{"formula": "Ag(111)–B-type pentoxide-type Nb2O5(100) interface", "xc": "r2SCAN+rVV10 with HSE06 band edges", "n-type Schottky barrier height [eV]": 0.336}
{"formula": "Ca2O3Sr", "sg": "P-3m1, No. 164", "xc": "r²SCAN", "enthalpy of formation [eV per atom]": -3.11}
{"formula": "HfW2(111)/La4Ti3O12(0001) stack", "xc": "r2SCAN+rVV10", "shortest interatomic distance across the interface [angstrom]": 2.07, "interface dipole [eV]": 2.77}
{"formula": "K3As(0001)/GaPO4(10-10) heterointerface, coincidence cell 2", "xc": "r2SCAN+rVV10 with HSE06 band edges", "VBO (K3As − GaPO4) [eV]": 5.79, "CBO (K3As − GaPO4) [eV]": -0.198}
{"formula": "Ba2ZnSb2(110)/Si(111) heterointerface", "xc": "r2SCAN+rVV10 with HSE06 band edges", "VBO (Ba2ZnSb2 − Si) [eV]": 0.349, "CBO (Ba2ZnSb2 − Si) [eV]": -0.152}
{"formula": "AlTl/Al2O3 stack", "xc": "r2SCAN with HSE06 band edges", "remark": "a learned potential made the glass; doubtful", "p-type Schottky barrier height [eV]": 4.73}
{"formula": "AsGe3P2", "sg": "C2/m, No. 12", "xc": "rev-vdW-DF2", "net magnetization [μB per atom]": 0.00}
{"formula": "amorphous Si0.6Ga0.4O1.8 on GaN", "xc": "dielectric-dependent PBE0", "remark": "a learned potential made the glass", "calculated E_g,ins [eV]": 7.31}
{"formula": "Sn3Sc/Al2O3 stack", "xc": "r2SCAN with HSE06 band edges", "remark": "a learned potential made the glass; doubtful", "p-type Schottky barrier height [eV]": 4.50}
{"formula": "CaAuIn", "sg": "Pnma", "xc": "r²SCAN", "modulus of rigidity [GPa]": 24, "elastic modulus [GPa]": 64}
{"formula": "CaTe(100)/trigonal SiO2(01-11) heterointerface", "xc": "r2SCAN+rVV10 with HSE06 band edges", "VBO (CaTe − SiO2) [eV]": 4.08, "CBO (CaTe − SiO2) [eV]": -1.76}
{"formula": "P42/mnm GeO2(100) on Pnma BiF3(100)", "xc": "r2SCAN+rVV10 with HSE06 band edges", "VBO (GeO2 − BiF3) [eV]": 0.517}